DFT results

SnNi3S4 [P-43m, no. 215] by PBEsol+DMFT -> largest lasting magnetic moment of any d shell in the paramagnetic regime 0.290 μ_B, largest instantaneous d-shell magnetic moment 1.056 μ_B, quasiparticle mass enhancement 1.794
Li6UO6 [R-3m, no. 166], +3% uniaxial deformation along [1-100], cell otherwise fixed by DFT (PBEsol) -> strain energy per atom 4.483 meV/atom, stress along the uniaxial loading direction (positive for tension) 4.153 GPa